Computed values

* Ag5Cu [#123]: GGA-PBEsol density of states within about 0.2 eV of the Fermi level 0.272 states/eV per atom, shear modulus (Hill average) 29.94 GPa, Young's modulus (Hill average) 83.14 GPa, elastic constant C11 169.4 GPa, elastic constant C12 86.19 GPa, elastic constant C13 117.7 GPa
* Ti3TaCoAl5(110) surface [#99], t_film = 5.9 Å: r2SCAN+rVV10 (remark: doubtful: the cells may be in different spin or electronic states, so their differences needn't come from the stated change) density of states within about 0.2 eV of the Fermi level 0.870 states/eV per atom
* Sc5HfN4(100) surface [#12], t_film = 13.4 Å: SG4 density of states within about 0.2 eV of the Fermi level 0.469 states/eV per atom
* Ba2SrCa(11-20) surface [#160], t_film = 6.2 Å: r2SCAN meta-GGA (remark: doubtful: the cells may differ in a second way, such as a distortion that only some of them made, so their differences needn't come from the stated change) density of states within about 0.2 eV of the Fermi level 1.800 states/eV per atom
* La5RuTe4(001) surface [#87], t_film = 12.8 Å: r2SCAN meta-GGA density of states within about 0.2 eV of the Fermi level 0.598 states/eV per atom
* marcasite-type cobalt diselenide(010) surface, t_film = 8.6 Å: BEEF-vdW density of states within about 0.2 eV of the Fermi level 0.759 states/eV per atom
* YAu4Sn(110) surface [#123], t_film = 10.3 Å: GGA-PBEsol density of states within about 0.2 eV of the Fermi level 0.387 states/eV per atom
* TiAg2Al [#123]: GGA-PBEsol density of states within about 0.2 eV of the Fermi level 0.625 states/eV per atom, mean Fermi velocity 5.051 10⁵ m/s, spin polarisation near the Fermi level 3.07 %, largest spin moment on one atom 0.739 μB